Calculated properties

When cubic ZnTe(100)/tetragonal Cu2ZnSiTe4(001) is calculated with r2SCAN+rVV10, the work of separation is 1.02 J/m², the shortest distance across is 2.53 Å and the interface dipole is 0.669 eV. When Fm-3m ThSe(100) on Pm-3n Nb3Ge(100) is calculated with r2SCAN+rVV10, the work of separation is 1.84 J/m², the shortest distance across is 2.59 Å and the contact potential is -1.14 eV. We ran r2SCAN+rVV10 on P4/nmm LaOF(001) on P63/mmc MoSe2(0001) and found that its work of separation is 0.374 J/m², its shortest distance across is 2.97 Å and its interface dipole is -0.0164 eV. We ran r2SCAN+rVV10 on Ag(111) in contact with C-terminated antiperovskite-type Ti3AlC(001) and found that its work of separation is 2.03 J/m², its work of adhesion (at most twice the metal's surface energy) is 2.03 J/m², its contact angle is 50.1 degrees and its spacing is 2.25 Å. We ran r2SCAN+rVV10 on orthorhombic Ir2Si(010)/triclinic HfZrO4(001) [baddeleyite (001)], coincidence cell 2 (remark: this method failed a lab check: work of separation) and found that its work of separation is 1.64 J/m². When hexagonal Hf(10-10)/hexagonal Zr(10-10), coincidence cell 4 is calculated with r2SCAN+rVV10, the work of separation is 4.30 J/m², the shortest distance across is 3.17 Å and the contact potential is 0.238 eV. We ran r2SCAN+rVV10 on cubic CoAl2O4(110)/cubic ZnAl2O4(110) and found that its work of separation is 4.89 J/m², its shortest distance across is 1.91 Å and its interface dipole is -0.0325 eV. When cubic Au(111)/rhombohedral LaCuO2(01-12) is calculated with r2SCAN+rVV10 (remark: this method failed a lab check: work of separation), the work of separation is 1.00 J/m².